Calculated properties

- isolated slab with 5 metal-atom layers built from bulk Fm-3m ZrO₂ in the (111) orientation, H₂O uptake: 2 per 45 Å² per face: PBEsol on r²SCAN+rVV10 geometries (remark: not checked against measurements) bulk energy of the parent phase with respect to monoclinic P21/c bulk 143.3 meV per cation